DFT results

* LuMoN2 (R-3m): PET-OMAD-S (machine-learned potential) (remark: without LO-TO splitting) ω_max(Γ) 626 cm-1
* Au2 Bi1 In1 Sn1 (C2/m): MACE-MPA-0 (machine-learned potential) (remark: without LO-TO splitting) ω_max(Γ) 139 cm-1
* Ag5 Au1 Sn6 (P-3m1): PET-OMat-S (machine-learned potential) (remark: without LO-TO splitting) ω_max(Γ) 164 cm-1
* Mo2 Sb3 (R-3c): MACE-MPA-0 (machine-learned potential) (remark: without LO-TO splitting) ω_max(Γ) 208 cm-1
* Cu7 Ti5 (P-3m1): SevenNet-l3i5 (machine-learned potential) (remark: without LO-TO splitting) ω_max(Γ) 355 cm-1
* Cu1 Ga2 P1 Se2 (I-4m2): SevenNet-0 (machine-learned potential) (remark: without LO-TO splitting) ω_max(Γ) 305 cm-1
* Ag1 Cu1 O3 P1 (Pc): r²SCAN (remark: without LO-TO splitting) ω_max(Γ) 1134 cm-1
* Pt2Si (Fm-3m): GGA-PBEsol (remark: without LO-TO splitting) ω_max(Γ) 337 cm-1
* C6 Hf1 Si4 V1 (Cm): MACE-MPA-0 (machine-learned potential) (remark: without LO-TO splitting) ω_max(Γ) 683 cm-1
* Nb7 Ru1 (I4/mmm): GFN1-xTB (tight binding) (remark: without LO-TO splitting) ω_max(Γ) 204 cm-1
* N6 Ru1 Ti1 Zr4 (Amm2): PET-OMat-S (machine-learned potential) (remark: without LO-TO splitting) ω_max(Γ) 681 cm-1
* Ga1 Nb4 O8 (F-43m): MACE-MPA-0 (machine-learned potential) (remark: without LO-TO splitting) ω_max(Γ) 576 cm-1
* TaTiIr6 (P-6m2): MACE-MPA-0 (machine-learned potential) (remark: without LO-TO splitting) ω_max(Γ) 193 cm-1
* O4 Si1 Sr2 (I4/mmm): GGA-PBEsol (remark: without LO-TO splitting) ω_max(Γ) 611 cm-1
* As2 Au1 Ba2 Cu1 (P-6m2): PET-OMat-S (machine-learned potential) (remark: without LO-TO splitting) ω_max(Γ) 153 cm-1
* Mg2Y2Pt3 (R-3m): PET-OMat-S (machine-learned potential) (remark: without LO-TO splitting) ω_max(Γ) 280 cm-1
* Co5 Cu1 Ni2 (Cmmm): EAM (force field) (remark: without LO-TO splitting) ω_max(Γ) 315 cm-1
* Co1 In2 Ni2 Pd1 (Cmmm): PET-OMat-S (machine-learned potential) (remark: without LO-TO splitting) ω_max(Γ) 260 cm-1
* As2 Co6 Sr1 (P4/mmm): PET-OMat-S (machine-learned potential) (remark: without LO-TO splitting) ω_max(Γ) 277 cm-1
* Al2Co3 (R-3m): PET-OMat-S (machine-learned potential) (remark: without LO-TO splitting) ω_max(Γ) 374 cm-1
* Ba3 O4 Zn1 (R-3c): MACE-MPA-0 (machine-learned potential) (remark: without LO-TO splitting) ω_max(Γ) 534 cm-1
* CuHgScTe3 (Cm): MACE-MPA-0 (machine-learned potential) (remark: without LO-TO splitting) ω_max(Γ) 214 cm-1
* CdHgZn3Se5 (R3m): Stillinger-Weber (force field) (remark: without LO-TO splitting) ω_max(Γ) 325 cm-1
* Co1 Fe1 Pt2 (Pmmm): r²SCAN (remark: without LO-TO splitting) ω_max(Γ) 235 cm-1
* BaSP2O8 (C2/m): MACE-MPA-0 (machine-learned potential) (remark: without LO-TO splitting) ω_max(Γ) 1103 cm-1
* B1 Mo1 V1 (Cmcm): PET-OMat-S (machine-learned potential) (remark: without LO-TO splitting) ω_max(Γ) 726 cm-1
* ordered InP₀.₅As₀.₅ (P-4m2): GGA-PBEsol (remark: without LO-TO splitting) ω_max(Γ) 310 cm-1
* hcp Mg, under biaxial strain of +3% in the (0001) plane: r²SCAN (remark: doubtful: the k-mesh, or the interpolation on it, may be too coarse; without LO-TO splitting) ω_max(Γ) 260 cm-1 [experimental value: unstrained Mg (hcp, P63/mmc): highest zone-centre phonon = 7.23 THz (290 K, Γ3+ mode, from force-constant fit to measured phonon data)]
* Li1 Sb1 Sr1 (P6₃/mmc): r²SCAN (remark: without LO-TO splitting) ω_max(Γ) 364 cm-1
* Ge2 Sr1 Te3 (Immm): GGA-PBEsol (remark: without LO-TO splitting) ω_max(Γ) 192 cm-1
* Ba2 P3 Pd3 (Immm): PET-OMat-S (machine-learned potential) (remark: without LO-TO splitting) ω_max(Γ) 302 cm-1
* ordered Mo₀.₅W₀.₅O₃ (P4mm), biaxially strained by -3% in the (001) plane, cell otherwise fixed: PET-MAD-S 1.6 (machine-learned potential) (remark: without LO-TO splitting) ω_max(Γ) 1119 cm-1